Calculated properties

crystal; case; method; result
the fourth intermediate in the aqueous cleavage of the Si-N bond of Si(NH2)2(OH)-NHSiH3 (a cluster model of silicon nitride) by OH⁻; "4 further explicit waters, etchant at 1 mol/L, associative path; at this point: adduct"; B3LYP-D4/C-PCM; Si-N distance (bond to the leaving group) 2.032 Å
second transition state in the aqueous cleavage of the Si-N bond of Si(OSiH3)3-NHSiH3 (a cluster model of silicon oxynitride) by H2F3⁻; "3 further explicit waters, etchant at 1 mol/L, associative path; at this point: H transfer"; B3LYP-D4/C-PCM; "Si-N distance (bond to the leaving group) 1.803 Å; magnitude of the imaginary frequency 946 cm-1"
first TS of Si-N bond scission by the H2F3⁻ ion in aqueous solution (Si(NHSiH3)(NH2)2-NHSiH3 cluster model of silicon nitride); "3 further explicit waters, etchant at 1 mol/L, associative path; at this point: Si-F forms"; B3LYP-D4/C-PCM; "Si-N distance (bond to the leaving group) 1.716 Å; magnitude of the imaginary frequency 44 cm-1; Si-F distance (forming bond) 2.714 Å; angle between the forming bond and the bond to the leaving group 173 degrees"
sixth transition state in the aqueous cleavage of the Si-N bond of Si(NH2)2(OH)-NHSiH3 (a cluster model of silicon nitride) by acid hydrolysis with H3O⁺; "4 further explicit waters, etchant at 1 mol/L, associative path; at this point: Si-N breaks"; B3LYP-D4/C-PCM; "Si-N distance (bond to the leaving group) 2.940 Å; magnitude of the imaginary frequency 64 cm-1"
fourth transition state in the aqueous cleavage of the Si-N bond of Si(NH2)2(OH)-NH2 (a cluster model of silicon nitride) by HF with HCl; "3 further explicit waters, etchant at 1 mol/L, its parts already together, associative path; at this point: Si-F forms"; B3LYP-D4/C-PCM; "Si-N distance (bond to the leaving group) 1.895 Å; magnitude of the imaginary frequency 129 cm-1; Si-F distance (forming bond) 2.625 Å; angle between the forming bond and the bond to the leaving group 68 degrees"
third intermediate in the aqueous cleavage of the Si-N bond of Si(NH2)2(OH)-NHSiH3 (a cluster model of silicon nitride) by acid hydrolysis with H3O⁺; "4 further explicit waters, etchant at 1 mol/L, associative path; at this point: adduct"; B3LYP-D4/C-PCM; Si-N distance (bond to the leaving group) 1.744 Å
the first intermediate in the aqueous cleavage of the Si-N bond of SiF3-N(SiH3)2 (a cluster model of silicon nitride) by H3PO4; "no further explicit waters, etchant at 1 mol/L, associative path; at this point: adduct"; B3LYP-D4/C-PCM; "Si-N distance (bond to the leaving group) 1.720 Å; Si-O distance (new bond) 1.879 Å; angle between the new bond and the bond to the leaving group 90 degrees"
transition state of the gas-phase ligand exchange Sb(N(CH3)2)3 + Si2H6 → SbH(N(CH3)2)2 + CH3N(CH3)SiH2SiH3; singlet reaction channel; ωB97X-D3(BJ); "Si-N distance (forming bond) 1.95 Å; Si-N Mayer bond order (forming bond) 0.64"